Computed values

Y6AsBi3Sb2 in C2, -1.5% uniaxial strain along [100] / PET-OMAD-S (machine-learned potential) / volume per atom 28 Å3/atom
IrFe$_6$Si in R$\bar{3}$m / PBEsol+DMFT / calculated energy band gap 0.0 eV
Ni$_3$PdZr$_2$HfSb$_4$ in Pm, ε$_{biax}$ = -1.6% in the (001) plane / DFT (PBEsol) / volume per atom 19 Å3/atom
Ag2ZnGeSe3Te in Ama2 / HSE06 hybrid DFT / calculated energy band gap 0.0 eV
CdPb5O6, sheet / vdW-DF-cx / EA 2.4 eV
Cu$_3$Pt in P4/nmm / rSCAN / calculated energy band gap 0.0 eV; vs measured: Cu3Pt (disordered fcc (A1), Fm-3m): band gap = 0 eV (metallic, no gap)
MnCdSi in P4/nmm / SevenNet-0 (machine-learned potential) (remark: not the ground state; doubtful: it relaxed to a cell whose proportions differ from the given one's by over 8%) / volume per atom 17 Å3/atom
RhHfP in Pnma / OFR2 (remark: doubtful: it includes the strain energy of another functional's geometry) / heat of formation -1.3 eV atom⁻¹
CuAu$_3$S$_2$ in I4$_1$/amd / HSE12s / calculated direct gap E$_g$,dir 1.234 eV
Y$_4$Ac$_2$O$_8$IBr in I4/mmm, with the lattice vectors of Ac$_2$La$_4$O$_8$IBr / r2SCAN meta-GGA / nearest-neighbor distance averaged over all atoms 2.489 angstrom / average of the 4 shortest interatomic distances from the Y site 2.238 angstrom
Nb$_7$Ge in Pm$\bar{3}$ / MS-PBEl / heat of formation -0.2 eV atom⁻¹
tungsten telluride (WTe$_2$) in P$\bar{6}$m2 / TASK (remark: doubtful) / direction-averaged hole mass m$_h$ (harmonic mean) 0.558 mₑ